First-principles data

Task: estimate the PET-MAD-S 1.6+D3(BJ) (machine-learned potential) result for an ultrathin sheet of InGaO₂ (R3m, no. 160) (4-layer-thick film).
Answer: energy of cleavage 0.6 J m⁻²

Task: estimate the non-SCC DFTB+LJ (tight binding) result for an ultrathin sheet of BN (P6̄m2, no. 187) (2-layer-thick film) (remark: doubtful: it includes the strain energy of another functional's geometry).
Answer: energy of cleavage 0.6 J m⁻²

Q: What does PBE+D3(BJ) give for an ultrathin sheet of Ga₂SeS (P3m1, no. 156) (2-layer-thick film)?
A: The energy of cleavage is 0.3 J m⁻².

Task: estimate the r2SCAN+D4 result for an ultrathin sheet of Tl₂O (R3̄m, no. 166) (2-layer-thick film).
Answer: energy of cleavage 0.3 J m⁻²

Task: estimate the rev-vdW-DF2 result for an ultrathin sheet of BAs (P6₃/mmc, no. 194) (3-layer-thick film).
Answer: energy of cleavage 0.3 J m⁻²

Q: What does DFT (PBEsol) give for an ultrathin sheet of GeBiSbTe₄ (R3m, no. 160) (1-layer-thick film) (remark: doubtful: it includes the strain energy of another functional's geometry)?
A: The energy of cleavage is 0.2 J m⁻².

Task: estimate the rev-vdW-DF2 result for an ultrathin sheet of WMoTe₄ (Pmma, no. 51) (2-layer-thick film).
Answer: energy of cleavage 0.4 J m⁻²

Q: What does r2SCAN+D3(BJ) give for an ultrathin sheet of MgZnI₄ (P2/m, no. 10) (1-layer-thick film)?
A: The energy of cleavage is 0.2 J m⁻².